Computed values

BaCo2Mn2O8 in No. 12 by r2SCAN+U -> magnetization M 0.00 Bohr magnetons per atom
half-Heusler ZrCoBi by DFT (r2SCAN) -> magnetization M 0.00 Bohr magnetons per atom
Ba3Al2O5Te in P213 by DFT (r2SCAN) -> magnetization M 0.00 Bohr magnetons per atom
KBaCuO3 in No. 61 by r2SCAN+U -> magnetization M 0.00 Bohr magnetons per atom
wurtzite-derived zinc titanium nitride by r2SCAN+rVV10 -> magnetization M 0.00 Bohr magnetons per atom
LiBaYSe3 in No. 63 by r2SCAN+rVV10 -> magnetization M 0.00 Bohr magnetons per atom
LiCuSn2Te2Se in No. 186 by hybrid DFT (HSE06) -> magnetization M 0.00 Bohr magnetons per atom
RuOs3Al12 in Amm2 by hybrid DFT (HSE06) -> magnetization M 0.00 Bohr magnetons per atom
half-Heusler LuPtBi in No. 216 by r2SCAN+rVV10 -> magnetization M 0.00 Bohr magnetons per atom
Sc2Pt2BiSb in No. 115 by hybrid DFT (HSE06) -> magnetization M 0.00 Bohr magnetons per atom
Sr3Mg3Pt5TiO18 in No. 149 by DFT (r2SCAN) -> magnetization M 0.00 Bohr magnetons per atom
Li5MgHf18N24 in No. 164 by DFT (r2SCAN) -> magnetization M 0.00 Bohr magnetons per atom
GaAl4P5 in Cmc21 by hybrid DFT (HSE06) -> magnetization M 0.00 Bohr magnetons per atom
HgTe in F-43m by DFT (r2SCAN) -> magnetization M 0.00 Bohr magnetons per atom
LaThBiTe in P4/nmm by DFT (r2SCAN) -> magnetization M 0.34 Bohr magnetons per atom
PbPt2Al4O11 in No. 186 by DFT (r2SCAN) -> magnetization M 0.00 Bohr magnetons per atom
PtV2Se6 in No. 12 by r2SCAN+rVV10 -> magnetization M 0.00 Bohr magnetons per atom
Lu3MgCu4Sn4 in No. 215 by DFT (r2SCAN) -> magnetization M 0.00 Bohr magnetons per atom
Mg3Al2Sb4 in No. 15 by hybrid DFT (HSE06) -> magnetization M 0.00 Bohr magnetons per atom
La3CuN3 in P4/mmm by DFT (r2SCAN) -> magnetization M 0.00 Bohr magnetons per atom
AlN in Pnnm by DFT (r2SCAN) -> magnetization M 0.00 Bohr magnetons per atom
ZrRuRhGa in No. 216 by revTPSS -> magnetization M 0.00 Bohr magnetons per atom
Cu4TiSe4 in No. 160 by hybrid DFT (HSE06) -> magnetization M 0.00 Bohr magnetons per atom
Sc4N3 in Cmmm by DFT (r2SCAN) -> magnetization M 0.00 Bohr magnetons per atom